First-principles data

| compound | case | method | remark | d_min(Ge–Ge) [angstrom] | largest bond length d(Ge–Ge) [angstrom] | substrate–adsorbate bond distance d(Ge–Pt) [angstrom] |
|---|---|---|---|---|---|---|
| bare Ge(100), with buckled dimers (p(2×2)) | surface Ge atom (bonded to 3 Ge, and to Pt of the adsorbate; 0.4 Å below the adsorbate-free surface's top heavy atom) beside reacted Pt(MeCp)Me3 (split into C8H13Pt (on Ge) and CH3 (on Ge)), coverage 0.78 per nm² | r2SCAN+rVV10 | other products may be lower | 2.46 | 2.52 | 2.39 |